{"compound": "DyCu2Ge2 (dysprosium copper germanide)", "space_group": "#139", "method": "DFT-r2SCAN", "shear modulus G [GPa]": 61.9, "E [GPa]": 157, "ν": 0.27, "crystal density [g/cc]": 8.72, "bulk modulus (K) [GPa]": 113, "elastic anisotropy index Aᵁ": 0.09}
{"compound": "Ta2CuZn3", "space_group": "P63/mmc", "method": "DFT-r2SCAN", "shear modulus G [GPa]": 92.9, "E [GPa]": 237, "ν": 0.27, "crystal density [g/cc]": 12.1, "bulk modulus (K) [GPa]": 174, "elastic anisotropy index Aᵁ": 0.02}